At the DFT-r2SCAN level, tin-119 Mössbauer spectra of CoInSn4 (space group C2/c) shows a mean isomer shift δ with respect to CaSnO3 or SnO2 of 2.52 mm/s.
According to DFT-r2SCAN, tin-119 Mössbauer spectra of Ca3In2Sn4 (space group C2/m) has a mean isomer shift δ with respect to CaSnO3 or SnO2 of 2.10 mm/s.
At the DFT-r2SCAN level, tin-119 Mössbauer spectra of Rb3AuSn4 (space group Pmmn) shows a mean isomer shift δ with respect to CaSnO3 or SnO2 of 2.32 mm/s.
At the DFT-r2SCAN level, tin-119 Mössbauer spectra of Ba2PtSn3 (space group Pmm2) shows a mean isomer shift δ with respect to CaSnO3 or SnO2 of 2.03 mm/s.
According to DFT-r2SCAN, tin-119 Mössbauer spectra of tritin tetraoxide (space group Pbam) has a mean isomer shift δ with respect to CaSnO3 or SnO2 of 2.13 mm/s.
At the DFT-r2SCAN level, the 119Sn Mössbauer spectrum of La2CoNiSn4 (space group Amm2) shows a mean isomer shift δ with respect to CaSnO3 or SnO2 of 1.82 mm/s.
At the r²SCAN+rVV10 level, the 119Sn Mössbauer spectrum of Sn3Sb2Se (space group P21/c) shows a mean isomer shift δ with respect to CaSnO3 or SnO2 of 2.82 mm/s.
At the DFT-r2SCAN level, tin-119 Mössbauer spectra of Sr3Pt2Sn4 (space group C2/m) shows a mean isomer shift δ with respect to CaSnO3 or SnO2 of 2.01 mm/s.
At the DFT-r2SCAN level, the 119Sn Mössbauer spectrum of BaRuSn3 (space group I4mm) shows a mean isomer shift δ with respect to CaSnO3 or SnO2 of 2.15 mm/s.
According to DFT-r2SCAN, the 119Sn Mössbauer spectrum of Zr10Sn7 (space group P-31m) has a mean isomer shift δ with respect to CaSnO3 or SnO2 of 1.72 mm/s.
According to r²SCAN+rVV10, the 119Sn Mössbauer spectrum of AuSn3P (space group P21/m) has a mean isomer shift δ with respect to CaSnO3 or SnO2 of 2.53 mm/s.
According to DFT-r2SCAN, the 119Sn Mössbauer spectrum of YbCdSn (space group P-62m) has a mean isomer shift δ with respect to CaSnO3 or SnO2 of 1.85 mm/s.
According to DFT-r2SCAN, tin-119 Mössbauer spectra of Co3GaSn5 (space group C2/m) has a mean isomer shift δ with respect to CaSnO3 or SnO2 of 2.22 mm/s.
According to DFT-r2SCAN, the 119Sn Mössbauer spectrum of Ca2RuPtSn4 (space group Amm2) has a mean isomer shift δ with respect to CaSnO3 or SnO2 of 1.85 mm/s.
According to DFT-r2SCAN, tin-119 Mössbauer spectra of SrSn3 (space group R-3m) has a mean isomer shift δ with respect to CaSnO3 or SnO2 of 2.52 mm/s.
According to DFT-r2SCAN, tin-119 Mössbauer spectra of Sc2CuAgSn2 (space group P3m1) has a mean isomer shift δ with respect to CaSnO3 or SnO2 of 1.63 mm/s.
According to DFT-r2SCAN, tin-119 Mössbauer spectra of AgBiSn2S4 (space group P2/m) has a mean isomer shift δ with respect to CaSnO3 or SnO2 of 3.81 mm/s.
According to DFT-r2SCAN, tin-119 Mössbauer spectra of Zr2Ta4Sn3C3 (space group C2/c) has a mean isomer shift δ with respect to CaSnO3 or SnO2 of 1.93 mm/s.
According to DFT-r2SCAN, tin-119 Mössbauer spectra of PtSn6Sb (space group C2/m) has a mean isomer shift δ with respect to CaSnO3 or SnO2 of 2.37 mm/s.
According to DFT-r2SCAN, the 119Sn Mössbauer spectrum of Ca2NiSn3 (space group Fmmm) has a mean isomer shift δ with respect to CaSnO3 or SnO2 of 1.93 mm/s.
According to DFT-r2SCAN, the 119Sn Mössbauer spectrum of Sn5AsP4 (space group Immm) has a mean isomer shift δ with respect to CaSnO3 or SnO2 of 2.45 mm/s.
According to DFT-r2SCAN, tin-119 Mössbauer spectra of La8Sn5Te (space group I-4) has a mean isomer shift δ with respect to CaSnO3 or SnO2 of 1.91 mm/s.
At the DFT-r2SCAN level, tin-119 Mössbauer spectra of ordered BaZn2Sn1.5Ge0.5 (space group P-4m2) shows a mean isomer shift δ with respect to CaSnO3 or SnO2 of 1.96 mm/s.
According to DFT-r2SCAN, tin-119 Mössbauer spectra of Ba2Pd3Sn5 (space group Ibam) has a mean isomer shift δ with respect to CaSnO3 or SnO2 of 2.07 mm/s.
At the DFT-r2SCAN level, tin-119 Mössbauer spectra of Ca2Ni3Sn2 (space group Pmma) shows a mean isomer shift δ with respect to CaSnO3 or SnO2 of 1.69 mm/s.
At the DFT-r2SCAN level, tin-119 Mössbauer spectra of Sr2Pd4ZnSn3 (space group P-4m2) shows a mean isomer shift δ with respect to CaSnO3 or SnO2 of 1.82 mm/s.
At the DFT-r2SCAN level, tin-119 Mössbauer spectra of LaIr2Sn2 (space group P21/m) shows a mean isomer shift δ with respect to CaSnO3 or SnO2 of 1.59 mm/s.
At the DFT-r2SCAN level, tin-119 Mössbauer spectra of Ca5Sn3H (space group I4/mcm) shows a mean isomer shift δ with respect to CaSnO3 or SnO2 of 1.90 mm/s.
At the DFT-r2SCAN level, tin-119 Mössbauer spectra of HfZr2Sn4Sb2 (space group C2) shows a mean isomer shift δ with respect to CaSnO3 or SnO2 of 2.06 mm/s.
At the DFT-r2SCAN level, tin-119 Mössbauer spectra of La3MgSn12 (space group P4/mmm) shows a mean isomer shift δ with respect to CaSnO3 or SnO2 of 2.55 mm/s.
According to DFT-r2SCAN, the 119Sn Mössbauer spectrum of HfZrTa2Sn2 (space group I4mm) has a mean isomer shift δ with respect to CaSnO3 or SnO2 of 1.59 mm/s.
At the DFT-r2SCAN level, tin-119 Mössbauer spectra of Sr2Ir2GaSn3 (space group Cm) shows a mean isomer shift δ with respect to CaSnO3 or SnO2 of 1.83 mm/s.